Ag$_{2}$FeSe$_{2}$O$_{6}$ in R-3m, No. 166 was studied in MACE-MPA-0 (machine-learned potential) (remark: not the ground state), where its frequency of the lowest Γ-point optical mode (negative values denote imaginary frequencies) equals -112.4 1/cm.
Within SevenNet-0 (machine-learned potential), TaMo$_{4}$Ni in P3m1, No. 156 (remark: doubtful: it relaxed to a cell whose proportions differ from the given one's by over 8%) is found to have a frequency of the lowest Γ-point optical mode (negative values denote imaginary frequencies) of -80.01 1/cm.
Within rVV10, C$_{54}$H$_{58}$Sn$_{2}$ in P-1, No. 2 is found to have a frequency of the lowest Γ-point optical mode (negative values denote imaginary frequencies) of 22.30 1/cm.
Within MACE-MPA-0 (machine-learned potential), PdPt$_{2}$Si$_{4}$ in R-3m, No. 166 is found to have a frequency of the lowest Γ-point optical mode (negative values denote imaginary frequencies) of 56.08 1/cm.
KIF6 in R-3m was studied in PET-MAD-S 1.6 (machine-learned potential), where its frequency of the lowest Γ-point optical mode (negative values denote imaginary frequencies) equals -92.64 1/cm.
Within PBEsol, MgBeCd2Te4 in P3m1 is found to have a frequency of the lowest Γ-point optical mode (negative values denote imaginary frequencies) of 25.10 1/cm.
Within SevenNet-l3i5 (machine-learned potential), MoNb9 in P4/mmm is found to have a frequency of the lowest Γ-point optical mode (negative values denote imaginary frequencies) of 23.86 1/cm.
Co$_{2}$Ni$_{3}$ in I4/mmm, No. 139 was studied in PBEsol, where its frequency of the lowest Γ-point optical mode (negative values denote imaginary frequencies) equals 131.9 1/cm.
Hf$_{2}$W$_{2}$C$_{3}$ in C2/m, No. 12 was studied in MACE-MPA-0 (machine-learned potential), where its frequency of the lowest Γ-point optical mode (negative values denote imaginary frequencies) equals 114.1 1/cm.
Within MACE-MPA-0+D3(BJ) (machine-learned potential), ZnV2O6 in Amm2 is found to have a frequency of the lowest Γ-point optical mode (negative values denote imaginary frequencies) of 58.61 1/cm.
Within rVV10, Ni2Se3 in R-3m is found to have a frequency of the lowest Γ-point optical mode (negative values denote imaginary frequencies) of 56.96 1/cm.
Within PET-MAD-S 1.6 (machine-learned potential), Y$_{2}$Ga$_{2}$Sn$_{2}$N in I4/mmm, No. 139 is found to have a frequency of the lowest Γ-point optical mode (negative values denote imaginary frequencies) of 66.08 1/cm.
BaScCoO$_{6}$ in P312, No. 149 was studied in MACE-MPA-0 (machine-learned potential), where its frequency of the lowest Γ-point optical mode (negative values denote imaginary frequencies) equals -54.22 1/cm.
AsCl$_{3}$ in R-3, No. 148 was studied in LDA, where its frequency of the lowest Γ-point optical mode (negative values denote imaginary frequencies) equals 66.77 1/cm.
Within PET-MAD-S 1.6 (machine-learned potential), AgCuF$_{6}$ in P312, No. 149 is found to have a frequency of the lowest Γ-point optical mode (negative values denote imaginary frequencies) of 122.8 1/cm.
CO$_{2}$ in Pbcn, No. 60 (at 4.5 GPa) was studied in LDA, where its frequency of the lowest Γ-point optical mode (negative values denote imaginary frequencies) equals -38.07 1/cm.
Pt$_{2}$Pb$_{3}$ in P-3m1, No. 164 was studied in vdW-DF2, where its frequency of the lowest Γ-point optical mode (negative values denote imaginary frequencies) equals 34.34 1/cm.
C$_{10}$Br$_{8}$ in P2$_{1}$/c, No. 14 was studied in r2SCAN+D3(BJ)-ATM, where its frequency of the lowest Γ-point optical mode (negative values denote imaginary frequencies) equals 16.60 1/cm, its mean high-frequency relative permittivity equals 3.521 and its orientationally averaged refractive index in the long-wavelength limit equals 1.876.
Within MACE-MPA-0 (machine-learned potential), Zr5O8 in R-3m (remark: doubtful: it relaxed to a cell whose proportions differ from the given one's by over 8%) is found to have a frequency of the lowest Γ-point optical mode (negative values denote imaginary frequencies) of -38.41 1/cm.
C$_{4}$H$_{21}$NO$_{6}$ in P2$_{1}$/m, No. 11 was studied in r2SCAN+D3(BJ), where its frequency of the lowest Γ-point optical mode (negative values denote imaginary frequencies) equals 47.49 1/cm.
Within PBEsol, TiVO$_{4}$ in Pmc2$_{1}$, No. 26 is found to have a frequency of the lowest Γ-point optical mode (negative values denote imaginary frequencies) of 63.14 1/cm.
Within MACE-MPA-0 (machine-learned potential), Zr$_{2}$Rh$_{4}$CoNi in Cmmm, No. 65 is found to have a frequency of the lowest Γ-point optical mode (negative values denote imaginary frequencies) of 72.47 1/cm.
Within rVV10, Sn$_{4}$TeS$_{7}$ in P3m1, No. 156 (biaxial ε$_{∥}$ = -1.5%, (0001) plane) is found to have a frequency of the lowest Γ-point optical mode (negative values denote imaginary frequencies) of 60.70 1/cm.
C$_{18}$H$_{10}$F$_{2}$N$_{2}$O$_{4}$ in P2$_{1}$/c, No. 14 was studied in rVV10, where its frequency of the lowest Γ-point optical mode (negative values denote imaginary frequencies) equals 29.64 1/cm.
Within SOGGA, Mn$_{2}$CoZn in F-43m, No. 216 (remark: not the ground state) is found to have a frequency of the lowest Γ-point optical mode (negative values denote imaginary frequencies) of 186.1 1/cm.
Ba2FeZnN in P4/mmm was studied in PBEsol (remark: not the ground state; doubtful), where its frequency of the lowest Γ-point optical mode (negative values denote imaginary frequencies) equals 25.43 1/cm.
Mo$_{2}$CuCo$_{5}$ in Amm2, No. 38 was studied in MACE-MPA-0 (machine-learned potential), where its frequency of the lowest Γ-point optical mode (negative values denote imaginary frequencies) equals 120.3 1/cm.
Within MACE-MPA-0 (machine-learned potential), ZrIr8 in I4/mmm is found to have a frequency of the lowest Γ-point optical mode (negative values denote imaginary frequencies) of 93.24 1/cm.
Within PET-OMAD-S (machine-learned potential), Ca$_{3}$Mg$_{3}$In$_{2}$Ga in P-62m, No. 189 is found to have a frequency of the lowest Γ-point optical mode (negative values denote imaginary frequencies) of 81.47 1/cm.
Within MACE-MPA-0 (machine-learned potential), Sn6C5Si5 in P3m1 is found to have a frequency of the lowest Γ-point optical mode (negative values denote imaginary frequencies) of 27.33 1/cm.
Within PET-OMat-S (machine-learned potential), ReMoPAs$_{3}$ in Cm, No. 8 is found to have a frequency of the lowest Γ-point optical mode (negative values denote imaginary frequencies) of 106.0 1/cm.
Ag$_{7}$AuAl$_{2}$Sb in Cm, No. 8 was studied in MACE-MPA-0 (machine-learned potential), where its frequency of the lowest Γ-point optical mode (negative values denote imaginary frequencies) equals 44.47 1/cm.